Simulation summary

SevenNet-0 (machine-learned potential) run on In5N2PAs2 in Imm2, (100) surface plane, 3.9 Å film finished: γ_surf = 0.41 J m⁻²
MACE-MPA-0 (machine-learned potential) run on Rh3Cu3Ag in Cmcm finished: transverse wave speed c_T in a polycrystalline solid = 2.370 km/s, Debye temperature from elastic wave velocities = 329.0 K
r²SCAN run on Hf2RePt in Cmmm finished: cell volume per atom = 17.7 Å³/atom
PBEsol run on YScInAl in F-43m, (110) surface plane, 5.0 Å film finished: WF = 3.42 eV
PBEsol run on NaLi2LaP2 in P-3m1, (11-20) surface plane, 6.4 Å film finished: γ_surf = 1.00 J m⁻²
PBEsol run on Sc2Zr6SO in Fm-3m finished: bulk modulus K = 117 GPa
r²SCAN run on BaAuGe in P-6m2, (11-20) surface, 8.9 Å film finished: average nearest-neighbor distance ⟨d_NN⟩ = 2.811 Å, film thickness (nucleus to nucleus) = 6.914 Å, shortest interatomic distance d_min = 2.501 Å
PBEsol run on Y3RhNi in P21/m, (010) surface plane, 5.9 Å film finished: γ_surf = 1.25 J m⁻²
HSE06 run on Ti2Fe3Pt4 in C2/m finished: density of states within about 0.2 eV of the Fermi energy = 0.322 states/eV per atom, DOS spin polarization near E_F = -1.87 %, highest spin moment of any atom = 3.379 μ_B
vdW-DF2 run on Zr2Pt3Se10 in P-3m1, neutral Zr vacancy, 45-atom cell, from the pure elements (remark: doubtful: it includes the strain energy of another functional's geometry) finished: energy of formation = 5.55 eV
r²SCAN run on SrAl2Te4 in I422, (100) surface, 4.1 Å film finished: ionisation energy = 5.62 eV
HSE06 run on Sc2Cu3Ga in R-3m, cadmium-for-gallium substitution (Cd_{Ga}), 1 in 4 finished: density of states within about 0.4 eV of the Fermi energy = 0.504 states/eV per atom
PET-MAD-S 1.6 (machine-learned potential) run on PdAl4Si in I41/amd finished: single-crystal elastic constant C44 = 37.39 GPa, VRH Poisson's ratio = 0.344, polycrystalline longitudinal sound velocity = 6.044 km/s, transverse wave speed c_T in a polycrystalline solid = 2.949 km/s, Debye temperature from elastic wave velocities = 380.9 K
GFN1-xTB (tight binding) run on B2PN in Amm2 finished: mixing enthalpy with respect to Fmm2 BN and Fmm2 BP = 349.1 meV/atom
HISS run on ScGa in Cmcm, (100) surface plane, 4.0 Å film finished: WF = 3.22 eV
PET-OMat-S (machine-learned potential) run on Zr2VGe6 in C222 finished: ΔE_f = -0.39 eV per atom
r²SCAN run on stannite Cu2CdSiTe4 in I-42m, Ga substituting for Cu, 1 in 8 (remark: doubtful) finished: calculated maximum bandgap in the neighbourhood of the Fermi energy = 0.321 eV
r²SCAN run on MoCu5 in P4/mmm, palladium-for-copper substitution (Pd_{Cu}) (site 2 of 3), 1 in 45 (remark: doubtful) finished: density of states within about 0.4 eV of the Fermi energy = 0.472 states/eV per atom
r²SCAN+D3(BJ)-ATM run on La2PdO2 in I4/mmm, (100) surface, 3.9 Å film finished: ionisation energy = 3.71 eV
HSE06 run on Zr3Pt2PdZn3 in P31m, mercury-for-zinc substitution (Hg_{Zn}), 1 in 9 finished: substitution energy = 0.37 eV
PET-OMat-S (machine-learned potential) run on Cs2NbCl4I2 in I4/mmm finished: cell volume per atom = 38.6 Å³/atom
r²SCAN+SOC run on V7Al in R-3m, Ge substituting for Al, 1 in 4 finished: substitution energy = -0.38 eV
MACE-MPA-0 (machine-learned potential) run on CaAuGa6 in P4/mmm, cadmium-for-gold substitution (Cd_{Au}), 1 in 4 finished: substitution energy = 1.22 eV
r²SCAN run on Sn2Ge7C3 in Cm, neutral germanium vacancy (V_{Ge}) (site 1 of 7), 48-atom cell finished: density of states within about 0.4 eV of the Fermi energy = 0.157 states/eV per atom
PBEsol+DMFT run on PdNi7 in P4/mmm, platinum-for-nickel substitution (Pt_{Ni}) (site 3 of 4), 14.3% Pt finished: maximum PM-phase persistent d-shell moment = 0.441 μ_B, largest unscreened (instantaneous) d-shell local moment = 1.056 μ_B
r²SCAN+rVV10 run on gallium mononitride in P42/mnm, neutral copper interstitial (Cu_{i}), 32-atom cell, Ga-rich finished: energy of formation = 4.91 eV
r²SCAN run on Ca3Ga2O6 in I4/mmm, (101) surface plane, 7.4 Å film finished: γ_surf = 0.88 J m⁻²
HSE06 run on Ca2PdAu in Fm-3m, (110) surface plane, 7.5 Å film finished: WF = 3.00 eV
LDA run on ScZrSi in P31m, aluminum-for-silicon substitution (Al_{Si}) (next to 6 Sc and 3 Zr), 1 in 18 (remark: doubtful: it includes the strain energy of another functional's geometry) finished: substitution energy = 1.67 eV
PBEsol run on V7Rh in Im-3m, iron-for-rhodium substitution (Fe_{Rh}), 1 in 4 finished: substitution energy = 0.57 eV
PBEsol run on Ca2Zn3Ge in Pmc21 finished: cell volume per atom = 19.9 Å³/atom
HISS run on trivanadium heptaoxide in Pmmn, neutral vanadium vacancy (Vac_{V}) (7-fold site), 40-atom cell (remark: doubtful) finished: calculated maximum bandgap in the neighbourhood of the Fermi energy = 1.877 eV